r²SCAN run on Sb2B3N5 (R3m), at 10 GPa finished: D(E) averaged from about 0.2 eV below to about 0.2 eV above E_F = 0.241 states/eV per atom
GGA-PBE run on SnSiO4 (Cmmm), -4.5% biaxial strain in the (100) plane finished: calculated smallest direct gap = 2.836 eV
GGA-PBEsol run on Na6CTe (Pmmm) finished: mean atomic volume = 31.4 A^3/atom
PBE+D3(BJ) run on SnSSe (C2/m), -2% uniaxial strain along [010] finished: unit cell dimension a = 13.52 Å, unit-cell parameter b = 3.677 Å, unit-cell edge length c = 6.508 Å, crystallographic density D_x = 5.326 g/cm³, nearest-neighbor distance averaged over all atoms = 2.625 Å, minimum first-shell distance around Se = 2.687 Å
PET-OMAD-S+D3(BJ) (machine-learned potential) run on CuAu-I ordered InGaAs2 finished: isotropic shear modulus μ (Hill approximation) = 28.65 GPa, VRH Young's modulus = 74.66 GPa, C11 = 108.9 GPa, C12 = 28.56 GPa, C13 = 50.99 GPa, C33 = 89.95 GPa
GW (G0W0 from PBE) run on Bi2Te3 (R-3m) finished: calculated smallest direct gap = 0.480 eV [experiment: smallest direct gap = 0.18 eV]
GGA-PBE run on NaBaTiBiO6 (F-43m), +1% uniaxial strain along [001] finished: crystallographic density D_x = 6.187 g/cm³, nearest-neighbor distance averaged over all atoms = 2.176 Å, minimum first-shell distance around O = 1.973 Å, longest O–neighbour distance in the first coordination sphere = 2.127 Å, avg. transverse strain ε_T = -0.213 %
GGA-PBEsol run on AuPdSn2 (P-31m), at 4 GPa finished: calculated energy band gap = 0.00 eV
GGA-PBEsol run on RuNiAl2 (P4/mmm), +4.5% shear strain between [100] and [001] finished: D(E) averaged from about 0.2 eV below to about 0.2 eV above E_F = 0.350 states/eV per atom, average band velocity magnitude at E_F = 5.280 10⁵ m/s, energy relative to the unstrained structure = 9.150 meV per atom, shear stress = 5.173 GPa
WC run on CrW3C2N2 (Fmm2), -1.2% biaxial strain in the (001) plane finished: D(E) averaged from about 0.2 eV below to about 0.2 eV above E_F = 0.368 states/eV per atom
r²SCAN run on Re3P2S3 (P-62m) finished: D(E) averaged from about 0.2 eV below to about 0.2 eV above E_F = 0.656 states/eV per atom
MACE-MPA-0 (machine-learned potential) run on GeS (R3m), -4.5% biaxial strain in the (0001) plane (remark: doubtful: it relaxed to a cell whose proportions differ from the given one's by over 8%) finished: softest optical mode frequency at q = 0 (negative if unstable) = 179.1 cm-1